Computed values

HSEsol run on triclinic Hf8CN5 in P1, O_{N} (site 4 of 5), 1/10 substitution finished: near-Fermi-level density of states (DOS, window half-width ≈ 0.4 eV) = 0.366 states/eV per atom
DFT-r2SCAN run on trigonal PdNaO6I(11-20) surface in P312, d_slab = 7.7 Å finished: surface energy σ = 1.5 J m-2
DFT (LDA) run on TaIrSi in Pnma, Ag substituting for Ta, 25% Ag finished: near-Fermi-level density of states (DOS, window half-width ≈ 0.4 eV) = 0.538 states/eV per atom
HSEsol run on tetragonal AlNiSc2(110) surface in P4/mmm, d_slab = 4.5 Å finished: calculated E_gap = 0.0 eV
DFT-r2SCAN run on tetragonal Al2InTlPo4 in I422 finished: volume per atom = 34 Å³/atom
DFT-HSE06 run on monoclinic Mo2Zn3O9 in P21/m, Ge_{Zn} (site 2 of 3), 1/6 substitution finished: lattice constant a = 7.820 Å, lattice constant b = 7.188 Å, c lattice constant = 8.463 Å, average bond length at the dopant site (5 nearest neighbors) = 2.212 Å, per-atom volume change ΔV/V_0 = 2.169 %
DFT-r2SCAN run on HfIrGa5 in P4/mmm finished: lattice constant a = 4.218 Å, c lattice constant = 6.622 Å
DFT-PBEsol run on tetragonal Al3V5(100) surface in I-4m2, d_slab = 9.2 Å finished: surface energy σ = 2.4 J m-2